Crystal & Space group & System & Functional & Result \\
\hline
cubic GaAs & - & substitutional chromium on the gallium site & r2SCAN, against HSE06's band edges & donor depth below Ec 1.16 eV; acceptor ionization energy 0.83 eV; ionisation energy of the defect's deepest level with respect to the closer band edge 0.52 eV \\
SnSr2O4 & #64 & interstitial silver atom & r2SCAN, against HSE06's band edges & donor depth below Ec 0.36 eV; acceptor ionization energy 4.25 eV; ionisation energy of the defect's deepest level with respect to the closer band edge 1.10 eV \\
As2O3 & #4 & interstitial zinc atom & r2SCAN+rVV10, against HSE06's band edges & donor depth below Ec 2.70 eV; ionisation energy of the defect's deepest level with respect to the closer band edge 1.60 eV \\
B & Pnnm & Cu on B's site & r2SCAN, against HSE06's band edges & donor depth below Ec 1.25 eV; acceptor ionization energy 1.90 eV; ionisation energy of the defect's deepest level with respect to the closer band edge 0.97 eV \\
ZrSi2O6 & #15 & interstitial arsenic atom & r2SCAN, against HSE06's band edges & donor depth below Ec 2.73 eV; acceptor ionization energy 4.66 eV; ionisation energy of the defect's deepest level with respect to the closer band edge 3.33 eV \\
Ga2CuAgO4 & #187 & interstitial oxygen & r2SCAN, against HSE06's band edges & donor depth below Ec 0.90 eV; ionisation energy of the defect's deepest level with respect to the closer band edge 0.74 eV \\
9R-BaSiO3 & - & substitutional iron on the silicon site & r2SCAN, against HSE06's band edges & donor depth below Ec 4.43 eV; acceptor ionization energy 1.06 eV; ionisation energy of the defect's deepest level with respect to the closer band edge 2.03 eV \\
TeSeO4 & #46 & substitutional cobalt on the tellurium site & r2SCAN, against HSE06's band edges & donor depth below Ec 3.69 eV; ionisation energy of the defect's deepest level with respect to the closer band edge 1.74 eV \\